First-principles data

formula  space group  case  lab value  theory  remark  result
GaRuMnNb  F-43m, cubic  -3% biaxial strain parallel to (001)  -  DFT (PBEsol)  -  magnetic moment 0.22 Bohr magnetons per atom
SiGe4  R-3m, rhombohedral  pressurized to 3 GPa  -  GFN1-xTB (tight binding)  -  mean atomic volume 22.9 Å³ per atom
C16H10ZnN4O2  P-1  +2.4% uniaxial strain along [100]  -  HSE06+D3  -  computed minimum direct band gap 3.570 eV; strain energy per atom -0.054 meV/atom; tension-positive uniaxial stress 0.048 GPa
C2H4N2NiSe4  P2_1/c, monoclinic  -  -  r2SCAN+rVV10  -  computed minimum direct band gap 1.202 eV
NiPtTi2Si2  R3m, rhombohedral  uniaxial strain ∥ [11-20]: +2.4%  -  r2SCAN meta-GGA  -  strong-absorption onset (α = 10 μm⁻¹) 1.573 eV; reflectance (589 nm) 54.93 %; 589 nm refractive index 5.718; imaginary part of the refractive index at 589 nm 2.371; 193 nm refractive index 1.992; imaginary part of the refractive index at 193 nm 2.437
TiV2CrN4  Cmmm  -  -  r2SCAN meta-GGA  doubtful: it includes the strain energy of another functional's geometry  relative energy E_rel (reference: P2/m ordering) 58.40 meV/atom
Bi2Pb7  P-31m, trigonal  -0.8% biaxial strain parallel to (0001)  -  r2SCAN meta-GGA  -  mean atomic volume 31.1 Å³ per atom
Co2Ta  Fd-3m, cubic  magnetic moments reversed on every other (001) plane  Co2Ta (α, MgZn2 type, P63/mmc): density 12.73 g/cm³ (X-ray density, X-ray diffraction)  DFT (PBEsol)  -  theoretical density 13.59 g/cc; average nearest-neighbor distance 2.481 angstrom
Rh3Te4  R-3m  -  -  rev-vdW-DF2  -  density of states N(E) averaged over approximately EF ± 0.2 eV 0.777 states/eV per atom
Pb3SnCs4Br12  I4/m, tetragonal  -  -  HSE03  -  computed VBM–CBM gap 1.96 eV
MnNi5Ga4  P4/mmm  at 10 GPa  -  AM05  -  density of states N(E) averaged over approximately EF ± 0.2 eV 0.515 states/eV per atom; spin polarization near EF -10.49 %; highest spin moment of any atom 3.367 μ_B
WTeO6  Cmmm, orthorhombic  +1.6% biaxial strain parallel to (100)  -  PET-MAD-S 1.6 (machine-learned potential)  -  strain energy per atom 10.49 meV/atom; mean in-plane stress (negative in compression) 6.994 GPa
CoGdC2  Cc, monoclinic  -  -  LDA+U  -  magnetic moment 1.76 Bohr magnetons per atom
CrAgBaTe3  P2_1/m, monoclinic  FM spin arrangement  -  MS1  doubtful: it includes the strain energy of another functional's geometry  enthalpy of formation -0.81 eV/atom
Fe6GaGe  P-6m2  -  -  N12  -  enthalpy of formation -0.21 eV/atom
Mo2V3Nb2  R-3m, rhombohedral  -  -  MACE-MPA-0 (machine-learned potential)  -  mean atomic volume 15.5 Å³ per atom